We ran hybrid DFT (HSE06) on the (N$_\text{O}$–La$_\text{Zr}$) defect complex in ordered Hf$_{0.5}$Zr$_{0.5}$O$_{2}$ [Pc, #7] (ordered alloy, lowest-energy configuration for each charge state) (remark: the supercell may bias an open shell's anisotropy; its two charges lie on unlike sites or axes; not checked against measurements) and found that its (+2/+1) charge transition level above the VBM at +1.5% hydrostatic volume change is 1.856 eV, its (+2/+1) charge transition level above the VBM at -2% biaxial strain in the (001) plane is 1.633 eV, its (+2/+1) charge transition level above the VBM at +2% biaxial strain in the (001) plane is 1.995 eV and its defect level E(+2/+1) − E$_{v}$, uniaxially stressed along [100] to +1% strain is 1.796 eV. We ran hybrid DFT (HSE06) on the (Ge$_\text{Si}$–C$_\text{Si}$) defect complex in β-trisilicon tetranitride (ground-state configuration in each charge state) (remark: the supercell may bias an open shell's anisotropy; not checked against measurements) and found that its (-1/-2) charge transition level above the VBM at +1.5% hydrostatic volume change is 4.122 eV, its (-1/-2) charge transition level above the VBM at -2% biaxial strain in the (001) plane is 4.399 eV, its ε(-1/-2) − E$_{VBM}$ for the lowest-energy orientation under [100] uniaxial stress at -1% strain is 4.219 eV and its ε(-1/-2) − E$_{VBM}$ for the lowest-energy orientation under [100] uniaxial stress at +1% strain is 4.150 eV. When a P$_\text{Se}$ center in zincblende zinc monoselenide [F$\bar{4}$3m, #216] (ground-state configuration in each charge state) is calculated with hybrid DFT (HSE06) (remark: a charge isn't stable at this strain; not checked against measurements), the (0/-1) charge transition level above the VBM at +1.5% hydrostatic volume change is 0.366 eV, the (0/-1) transition level above the valence band maximum under +2% biaxial (001) in-plane strain, for the lowest-energy orientation is 0.322 eV and the ε(0/-1) − E$_{VBM}$ for the lowest-energy orientation under [110] uniaxial stress at +1% strain is 0.347 eV.